Crystal	Space group	Theory	Result
Sn₄As₃Se	C2/m	r2SCAN+rVV10	DOS-weighted average of E − E_F over occupied As 4p states -3.38 eV; electron occupation of the 4p subshell per selenium atom 4.4; DOS-weighted average of E − E_F over occupied Se 4p states -3.61 eV
Y6Bi5Te	C2/m	r2SCAN+rVV10	DOS-weighted average of E − E_F over occupied Te 5s states -12.57 eV; electron occupation of the 5p subshell per tellurium atom 4.6; DOS-weighted average of E − E_F over occupied Te 5p states -4.24 eV
Ni₂AmGeP	I4mm	r2SCAN	DOS-weighted average of E − E_F over occupied Ge 4s states -9.20 eV; electron occupation of the 4p subshell per germanium atom 2.8; DOS-weighted average of E − E_F over occupied Ge 4p states -3.58 eV; electron occupation of the 3p subshell per phosphorus atom 3.6; DOS-weighted average of E − E_F over occupied P 3p states -4.52 eV
MgBiAgTe₃	P2₁/m	r2SCAN+rVV10	DOS-weighted average of E − E_F over occupied Te 5s states -11.43 eV; electron occupation of the 5p subshell per tellurium atom 4.7; DOS-weighted average of E − E_F over occupied Te 5p states -2.96 eV